Simulation summary

| Crystal | Space group | System | Theory | Remark | Result |
|---|---|---|---|---|---|
| LiCaAs | - | slab model of the (001) surface, t ≈ 8 Å, outermost Ca atoms replaced with Ba | HISS | - | calculated E_gap 0.9 eV |
| L12-ordered CoPt3 | - | (111) slab, film thickness 11.1 Å | vdW-DF-cx+SOC | - | magnetization M 0.7 Bohr magnetons per atom |
| BaMnFeP2 | I-4m2 | (100) slab, film thickness 3.8 Å | DFT (PBEsol) | - | magnetization M 1.0 Bohr magnetons per atom |
| Co7Pt | Fm-3m | Co-site Cu (Cu_{Co}) (next to 12 Co), 1 out of 28 | r2SCAN meta-GGA | - | unit-cell parameter a 7.189 Å; average bond length at the dopant site (12 nearest neighbors) 2.571 Å; ΔV_atom/V_atom 0.348 % |
| Ru2Al3 | I4/mmm | (110) surface, 4.3 Å film | PET-MAD-S 1.6 (machine-learned potential) | - | surface formation energy 2.2 J m⁻² |
| Ru2CoAl3 | P4/nmm | (100) surface, 6.2 Å film | HSE06 hybrid DFT | - | calculated E_gap 0.0 eV |
| Pb2TiSnO6 | R3 | In substituting for Pb (site 2 of 2), 1 in 8 | DFT (PBEsol) | doubtful: it relaxed to a cell whose proportions differ from the given one's by over 8% | calculated widest band gap in the vicinity of the Fermi level 1.873 eV; calculated E_gap (HOMO-LUMO) 0.000 eV |
| Zr4NiGe | I422 | neutral vacancy on the Ge sublattice (V_{Ge}), calculated in a cell of 24 atoms | r²SCAN+SOC | - | average DOS within approximately ±0.4 eV of the Fermi level 1.115 states/eV per atom |
| AgIn2 | Fm-3m | neutral O interstitial defect (O_{i}), calculated in a cell of 24 atoms | BLYP | - | average DOS within approximately ±0.4 eV of the Fermi level 0.354 states/eV per atom |
| SrPtAl2 | R-3m | - | DFT (PBEsol) | - | average DOS within approximately ±0.4 eV of the Fermi level 0.606 states/eV per atom |
| Fe3PtPdNi3 | P4mm | neutral Ni-on-Fe antisite defect (Ni_{Fe}) (next to 4 Fe, 4 Ni and 4 Pd), calculated in a cell of 32 atoms | r²SCAN+rVV10 | - | average DOS within approximately ±0.4 eV of the Fermi level 0.765 states/eV per atom; degree of spin polarisation around E_F -63.19 %; net spin magnetic moment per cell 45.63 μB; largest single-site spin moment (m_max) 3.253 μB |
| Zr7TaC4N4 | Pm | neutral vacancy on the N sublattice (V_{N}) (site 3 of 4), relative to the pure elements, supercell of 32 atoms | TM | doubtful: it includes the strain energy of another functional's geometry | ΔE_f 2.5 eV |
| Au6Cu7 | R-3m | - | MACE-MPA-0 (machine-learned potential) | - | cell volume per atom 15 Å³/atom |
| VMn2Zn | P4/mmm | - | DFT (PBEsol) | doubtful; without LO-TO splitting | highest-frequency Γ mode without LO–TO splitting 268 cm^-1 |
| Cr2Rh3Zn | P4/mmm | (101) slab, film thickness 5.7 Å | DFT (PBEsol) | - | magnetization M 1.0 Bohr magnetons per atom |
| orthorhombic LaGaO3 | Pnma | Nb substituting for La, 1 in 8 | HISS | - | calculated E_gap (HOMO-LUMO) 3.005 eV; net spin magnetic moment per cell 2 μB; largest single-site spin moment (m_max) 1.132 μB |
| alpha-B | - | Sn at a substitutional site (Sn_{B}) (6-fold site), 1 out of 48 | DFT-LDA | doubtful: it includes the strain energy of another functional's geometry | energy of substitution 7.1 eV |
| CsScS2 | R3m | neutral vacancy on the S sublattice (V_{S}) (site 1 of 2), relative to the pure elements, supercell of 28 atoms | HSE06 hybrid DFT | doubtful: it includes the strain energy of another functional's geometry | ΔE_f 4.8 eV |
| Sc4Pd2CuGa | R-3m | - | r²SCAN+D3(BJ) | - | average DOS within approximately ±0.4 eV of the Fermi level 0.600 states/eV per atom |
| MoWVReTe8 | Cm | - | r²SCAN+rVV10 | - | cell volume per atom 26 Å³/atom |
| In2Ga8P5Sb5 | Cm | neutral vacancy on the Ga sublattice (V_{Ga}) (site 8 of 8), relative to the pure elements, supercell of 40 atoms | mBEEF | doubtful: it includes the strain energy of another functional's geometry | ΔE_f 1.7 eV |
| Sc2RuZn4 | P4/nmm | - | DFT-LDA | - | average DOS within approximately ±0.4 eV of the Fermi level 0.309 states/eV per atom |
| hexagonal Be3N2 | - | (10-10) slab, film thickness 4.9 Å | N12-SX | - | electron affinity 1.6 eV |
| Al2B3As3Sb2 | Imm2 | - | DFT (PBEsol) | without LO-TO splitting | highest-frequency Γ mode without LO–TO splitting 593 cm^-1 |
| MgCd2Se2Te | P3m1 | - | HSE06 hybrid DFT | - | calculated E_gap 1.3 eV |
| Pt2Ni | I41/amd | (001) slab, film thickness 22.8 Å | r2SCAN meta-GGA | doubtful | magnetization M 0.5 Bohr magnetons per atom |
| HfZrMo2Si2 | Pmn21 | - | DFT-LDA | - | average DOS within approximately ±0.4 eV of the Fermi level 0.476 states/eV per atom |
| V4N3 | I4/mmm | (100) surface, 10.1 Å film | HISS | - | vacuum work function 3.3 eV |
| Ba2LaNbO6 | C2/m | Pb substituting for Nb, 1 in 4 | r²SCAN+rVV10 | - | net spin magnetic moment per cell 1 μB; largest single-site spin moment (m_max) 0.146 μB |
| Sc5SiSe5 | C2/m | - | OFR2 | doubtful: it includes the strain energy of another functional's geometry | formation energy -1.7 eV atom⁻¹ |
| Sr2NiZn2P3 | P63/mmc | Zn-site Cu (Cu_{Zn}), 1 out of 12 | DFT (PBEsol) | doubtful: two programs disagree under PBEsol | net spin magnetic moment per cell 0.036 μB |
| Ge7Si4C3 | R3m | - | AM05 | - | average DOS within approximately ±0.4 eV of the Fermi level 0.091 states/eV per atom |